Bi12CoO20 (I23) / r2SCAN+U / principal component of the electric field gradient at the bismuth site -62.5 ×10²¹ V/m² / η of the EFG at Bi 0.19 / magnitude of e²qQ/h at the Bi site 638 MHz / highest-frequency Bi NQR line 106 MHz / principal component of the electric field gradient at the cobalt site 0.00 ×10²¹ V/m²